Calculations on the band of the up-and-down vibration of H bonded to three Ru (one mode per cell) at the reacting site after the step NMe2* → MeN=CH2* + H* (earlier: NMe2 is adsorbed alone) on clean (0001) surface of ruthenium (cell covering 1.0 square nanometres) with PBEsol (remark: such values missed their lab check in r2SCAN+rVV10; the product may have lower forms) yield a harmonic frequency of 1188 cm⁻¹.
Calculations on gaseous La(NCO)3 (name: tris(isocyanato)lanthanum) with binary-encounter-Bethe (BEB) theory on G0W0 levels//ωB97X-D3(BJ) (remark: not checked against measurements) yield a peak electron-impact TICS of 19.2 Å² and an energy of the electron-impact ionisation cross-section maximum of 87 eV.